r2SCAN meta-GGA gives orthorhombic CuMgO2 in Cmme a bulk-to-shear modulus ratio of 1.80, a longitudinal sound velocity v$_{L}$ of 7.29 km/s, a transverse sound velocity of 4.12 km/s, a Debye velocity of 4.58 km/s, a Debye temperature (Θ$_{D}$) of 645 K and a κ$_{L}$,min of 1.9 W m-1 K-1.
r²SCAN+U+rVV10 gives triclinic CrSbO$_{2}$F$_{6}$ in #2 a bulk-to-shear modulus ratio of 1.37, a longitudinal sound velocity v$_{L}$ of 3.24 km/s, a transverse sound velocity of 1.97 km/s, a Debye velocity of 2.18 km/s, a Debye temperature (Θ$_{D}$) of 279 K and a κ$_{L}$,min of 0.74 W m-1 K-1.
r2SCAN meta-GGA predicts that tetragonal InPd$_{6}$La in #123 (remark: metallic, and in good metals electrons carry most of the heat) has a bulk-to-shear modulus ratio of 3.06, a longitudinal sound velocity v$_{L}$ of 4.24 km/s, a transverse sound velocity of 2.02 km/s, a Debye velocity of 2.27 km/s, a Debye temperature (Θ$_{D}$) of 262 K and a κ$_{L}$,min of 0.69 W m-1 K-1.
r2SCAN meta-GGA predicts that SrNi4Sb2 in R-3m (remark: metallic, and in good metals electrons carry most of the heat) has a bulk-to-shear modulus ratio of 3.58, a longitudinal sound velocity v$_{L}$ of 4.14 km/s, a transverse sound velocity of 1.87 km/s, a Debye velocity of 2.11 km/s, a Debye temperature (Θ$_{D}$) of 240 K and a κ$_{L}$,min of 0.64 W m-1 K-1.